Simulation summary

Sr4In3AuN4 in I4mm (-0.75% biaxial strain in the (001) plane) was studied in r²SCAN, where its lattice strain perpendicular to the (001) planes equals 0.434 %.

Within r²SCAN, Pt2Pd8MgInGe2 in I4/mmm, no. 139 (+2.4% (001) biaxial strain) is found to have a lattice strain perpendicular to the (001) planes of -3.117 %.

Pb4Ga4GeS12 in P-421c, no. 114 (+1.2% (001) biaxial strain) was studied in HSE06, where its lattice strain perpendicular to the (001) planes equals -0.792 %.

Hf3ZrO8 in P-4m2 (-1% biaxial strain in the (001) plane) was studied in r²SCAN, where its lattice strain perpendicular to the (001) planes equals 0.463 %.

CoAg2Cu2 in I4/mmm, no. 139 (+1% (001) biaxial strain) was studied in PBEsol, where its lattice strain perpendicular to the (001) planes equals -1.706 %.

Pt4Ni5 in I4/mmm, no. 139 (-0.8% (001) biaxial strain) was studied in PBEsol, where its lattice strain perpendicular to the (001) planes equals 0.983 %.

Within HSE06, chalcopyrite ZnSnP2 in I-42d, no. 122 (+1% (001) biaxial strain) is found to have a lattice strain perpendicular to the (001) planes of -0.936 %.

Within r²SCAN, V8Ta in I4/mmm, no. 139 (+1.5% (001) biaxial strain) is found to have a lattice strain perpendicular to the (001) planes of -1.509 %.

Within HSE06, chalcopyrite-type CuPN2 (-1.2% (001) biaxial strain) is found to have a lattice strain perpendicular to the (001) planes of 1.212 %.

Within r²SCAN, Pd2CuGa in P4/mmm, no. 123 (+0.8% (001) biaxial strain) is found to have a lattice strain perpendicular to the (001) planes of -1.095 %.

Within r²SCAN, La3Mg4Lu in P4/mmm, no. 123 (+2.25% (001) biaxial strain) is found to have a lattice strain perpendicular to the (001) planes of -2.832 %.

WRu3CoSi5 in P4mm, no. 99 (-2.4% (001) biaxial strain) was studied in r²SCAN, where its lattice strain perpendicular to the (001) planes equals 2.079 %.

Within PBEsol, MnPt3Ni4 in P4/mmm, no. 123 (-0.5% (001) biaxial strain) (remark: not the ground state) is found to have a lattice strain perpendicular to the (001) planes of 0.813 %.

V3PdCu in I4mm, no. 107 (+1.5% (001) biaxial strain) was studied in r²SCAN, where its lattice strain perpendicular to the (001) planes equals -1.681 %.

Sc5Pt4Li in P4/mmm, no. 123 (-0.8% (001) biaxial strain) was studied in r²SCAN, where its lattice strain perpendicular to the (001) planes equals 0.618 %.

Ta2Se in P4/nmm, no. 129 (-2% (001) biaxial strain) was studied in r2SCAN+D3(BJ), where its lattice strain perpendicular to the (001) planes equals 1.890 %.

Within PBEsol, Li2MnCl4 in I-42m, no. 121 (+1.6% (001) biaxial strain) is found to have a lattice strain perpendicular to the (001) planes of -2.071 %.

SiSn in I-4, no. 82 (-1.6% (001) biaxial strain) was studied in HSE06, where its lattice strain perpendicular to the (001) planes equals 1.280 %.

Mn2B in I4/mcm, no. 140 (+1.5% (001) biaxial strain) was studied in r²SCAN, where its lattice strain perpendicular to the (001) planes equals -1.155 %.

Pr2Zr2O5S2 in I4/mmm, no. 139 (-1.5% (001) biaxial strain) was studied in PBEsol, where its lattice strain perpendicular to the (001) planes equals 1.442 %.

Within r²SCAN, V6MoFe in P4/mmm, no. 123 (+1.6% (001) biaxial strain) is found to have a lattice strain perpendicular to the (001) planes of -1.372 %.

PdCu4 in P42/m (-1.2% biaxial strain in the (001) plane) was studied in r²SCAN, where its lattice strain perpendicular to the (001) planes equals 1.845 %.

PtPd3Ni4 in I4/mmm, no. 139 (+3% (001) biaxial strain) was studied in PBEsol, where its lattice strain perpendicular to the (001) planes equals -4.320 %.

Cs2AuH5 in I4mm, no. 107 (-3% (001) biaxial strain) was studied in HSE06, where its lattice strain perpendicular to the (001) planes equals 2.704 %.